pristine monoclinic HfO<sub>2</sub>(-111), one impact of a neutral 50 eV Ar atom, incident along the normal, on a line that passes 0.83 Å from O 1.0 Å below the top and 1.46 Å from Hf 1.5 Å below the top, slab at 0 K, at the moment of the greatest force on the projectile; r2SCAN molecular dynamics (remark: one trajectory, not a mean); force on the incident particle: 51.8 eV/Å; distance between the projectile and the nearest Hf atom: 1.64 Å; projectile depth below the topmost host atom (negative if above): 0.69 Å; kinetic energy of the projectile: 11.99 eV
gaseous ZrCl(OH), name: chloro(hydroxo)zirconium; ωB97X-D3(BJ) (remark: a ground state's spin is unsure); R_Zr–Cl: 2.379 Å; R_Zr–O: 1.923 Å; Cl–Zr–O angle: 145 degrees
gadolinium-doped HfO<sub>2</sub> in the polar Pca2_1 phase, Gd on 6.25% of cation sites with compensating V_O on 1.56% of O sites, (111) film, equibiaxial strain +2%, one SQS realization, cell contents Hf<sub>30</sub>Gd<sub>2</sub>O<sub>63</sub>; HSE06 on r2SCAN+rVV10 geometries (remark: not checked against measurements; 4f levels left out); theoretical band gap E<sub>g</sub> (counting any defect levels): 5.0 eV
the gas-phase ion-pair formation e⁻ + SOBr → SBr⁺ + O⁻ + e⁻; PBE0-D3(BJ)//ωB97X-D3(BJ) (remark: not checked against measurements); thermodynamic threshold (T = 0 K): 12.63 eV